Calculated properties

We ran HISS on RbZnInAs2 (space group C2/m, #12) and found that its CBM effective mass is 0.15 m0.

When Ir4Sb4TeS3 (space group R3, #146) is calculated with DFT (r2SCAN), the CBM effective mass is 0.63 m0.

We ran DFT (PBEsol) on Hf4Pt4AlInSb2 (space group I-4, #82) and found that its CBM effective mass is 0.74 m0.

We ran DFT (r2SCAN) on Pb2HfZrO6 (space group R-3, #148) and found that its CBM effective mass is 0.39 m0.

We ran HSE06+D3 on a two-dimensional crystal of In2Sb4Te9 (space group Cm, #8) (1 layer thick) and found that its CBM effective mass is 0.53 m0.

We ran DFT (r2SCAN) on Ga2Al2B2As5P (space group C2, #5) (remark: doubtful) and found that its CBM effective mass is 0.34 m0.

When MgSnGe2O6 (space group R3) is calculated with r²SCAN+SOC, the CBM effective mass is 0.35 m0.

We ran DFT (PBEsol) on Al5AsP3Sb (space group Cm, #8) (remark: doubtful) and found that its CBM effective mass is 0.32 m0.

We ran DFT (PBEsol) on In2AlPSb2 (space group I-4m2, #119) (remark: doubtful: the gap is so narrow that the bands may be inverted) and found that its CBM effective mass is 0.03 m0.

When a sheet of CuSe2Cl (space group P21/c) (2 layers) is calculated with rVV10, the CBM effective mass is 1.09 m0.

We ran optB88-vdW on GeBiSbTe4 (space group P21/m, #11) and found that its CBM effective mass is 0.10 m0.

We ran DFT (PBEsol) on K3Na3As2PH3 (space group R3) and found that its CBM effective mass is 0.22 m0.

When Cs3RbSe12 (space group P1) is calculated with DFT (r2SCAN), the CBM effective mass is 1.04 m0.

When a two-dimensional crystal of WMoTe4 (space group Cmm2, #35) (1 layer thick) is calculated with MS1, the CBM effective mass is 0.37 m0.

When PtSnSe (space group Pca21, #29) is calculated with hybrid DFT (HSE06), the CBM effective mass is 0.16 m0.

When BeCu2Br4 (space group I-42m, #121) is calculated with r²SCAN+SOC, the CBM effective mass is 0.29 m0.

When Se (space group C2221, #20) is calculated with HSE06+D3(BJ), the CBM effective mass is 0.72 m0.

We ran WC on BaSr2CaS4 (space group Cmmm) (remark: doubtful) and found that its CBM effective mass is 0.43 m0.

When CaMg5As4 (space group P-3m1) is calculated with rev-vdW-DF2, the CBM effective mass is 0.35 m0.

When Sr2Te5Se (space group Cmm2, #35) is calculated with AM05, the CBM effective mass is 0.20 m0.

When a sheet of YBr3 (space group R-3) (4 layers) is calculated with HSE06+D3(BJ), the CBM effective mass is 1.12 m0.

When Mg3La3Cu3As5P (space group P31m, #157) is calculated with hybrid DFT (HSE06), the CBM effective mass is 0.47 m0.

When NaBeP (space group P4/nmm, #129) is calculated with DFT (PBEsol) (remark: doubtful), the CBM effective mass is 0.42 m0.

When InAl4AsP4 (space group Imm2, #44) is calculated with r²SCAN+D3(BJ), the CBM effective mass is 0.34 m0.